Simulation summary

We ran r2SCAN on N at the coincidence interface between Ir(111) and bcc Ta(110) (areal solute density 1/0.77 nm⁻², commensurate 6:5 surface cells, θ = 19.5°, ε(Ta) = 0.8%, -1.3%) (remark: not checked against measurements; an idealized interface, with no sites tried inside the Ta; the conductor would break within itself first) and found that its E_seg,FS (interstitial site in bulk Ir, solute on the Ir fracture surface, negative if favourable) is -3.08 eV. We ran r2SCAN on B segregated at the Σ9 (221)[11̄0] symmetric tilt grain boundary in fcc Ir (one segregated atom for every 0.89 nm² of boundary) (remark: not checked against measurements) and found that its solute energy at the most stable free-surface site on either side of the fracture, relative to interstitial solution in bulk Ir (negative = segregates) is -1.74 eV.